DFT (r2SCAN) gives TaRuN2 (Pmma) a ΔH_f of -0.39 eV atom⁻¹.
mBEEF gives ordered GaAs0.2Sb0.8 (Cm) (remark: doubtful: it includes the strain energy of another functional's geometry) a ΔH_f of -0.24 eV atom⁻¹.